{"compound": "NiAs-type SeTi", "method": "DFT-r2SCAN", "maximum on-site magnetic moment [μB]": 1.02, "saturation magnetic polarisation Js [T]": 0.00, "unsigned degree of spin polarisation at EF [%]": 0.0, "energetic preference for ferromagnetism over the lowest-lying alternative ordering [meV per magnetic atom]": -72}
{"compound": "Ba3F4Sb2Te4", "space_group": "P3m1, No. 156", "method": "r²SCAN+rVV10", "total magnetic moment per atom [μB per atom]": 0.0}
{"compound": "Ca3SbH(BH4)2", "space_group": "P21", "system": "no spin", "method": "DFT-r2SCAN", "ΔHf [eV per atom]": -0.6}
{"compound": "Cs2LiRhBr6", "space_group": "P-3m1", "method": "r²SCAN+rVV10", "V/N [Å³ per atom]": 30}
{"compound": "Tl(CN)2", "space_group": "I41/a", "method": "DFT-HSE06", "calculated bandgap [eV]": 6.1}
{"compound": "Na2LiAu", "space_group": "Cmme", "method": "r²SCAN, from the optical spectrum", "ωp,intra [eV]": 5.48}
{"compound": "BaF4O2U", "space_group": "P-1, No. 2", "method": "DFT-r2SCAN", "ΔHf [eV per atom]": -3.8}
{"compound": "Ag2Br6Pt", "space_group": "P312, No. 149", "experimental value": "Ag2Br6Pt (phase not stated): formation enthalpy = -398 kJ/mol, or -0.458 eV/atom (single crystal, 298 K)", "method": "r²SCAN+rVV10", "ΔHf [eV per atom]": -0.4}
{"compound": "BaSb2", "space_group": "P21/m, No. 11", "method": "r²SCAN+rVV10", "crystallographic density Dx [g/cc]": 5.97, "formation energy ΔEcp relative to the most competing phases [meV per atom]": -8, "E_coh per atom [eV per atom]": 3.51, "DOS(EF) [per eV per atom]": 0.08}
{"compound": "SnTh", "space_group": "Fm-3m, No. 225", "method": "isotropic Eliashberg theory in PBEsol", "superconducting critical temperature Tc from the isotropic Eliashberg equations [K]": 0.0}
{"compound": "Al2S3", "space_group": "Cc, No. 9", "method": "HSE06+D3", "total magnetic moment per atom [μB per atom]": 0.0}
{"compound": "LiAs3O4Cl2", "space_group": "P1", "method": "a fit to the RPA's screening (on r²SCAN's bands)", "reciprocal screening length [Å⁻¹]": 1.29}
{"compound": "MgTe2O5", "space_group": "Pbcn", "method": "DFT-r2SCAN", "total magnetic moment per atom [μB per atom]": 0.0}
{"compound": "LiMoSe2", "space_group": "P-1", "method": "r²SCAN, averaged at 300 K", "average effective mass of holes [m₀]": 3.35}
{"compound": "NaOH", "space_group": "Cm", "method": "DFT-r2SCAN", "maximum thickness-mode coupling k_t² for longitudinal bulk acoustic waves [%]": 9.3, "maximum longitudinal piezoelectric coefficient d33 [pC/N]": 17.9, "piezoelectric coefficient e33 along the direction of its maximum [C/m²]": 0.57, "largest thin-film transverse piezoelectric coefficient e31,f [C/m²]": 0.50, "maximum longitudinal piezoelectric voltage coefficient [mV m/N]": 244.0, "maximum piezoelectric energy-harvesting FOM (e31,f)²/(ε_0ε_r) [GPa]": 3.6}
{"compound": "Al2HgTe4", "space_group": "I-4, No. 82", "method": "DFT-r2SCAN", "clamped-ion dielectric permittivity ε(∞)": 8.29}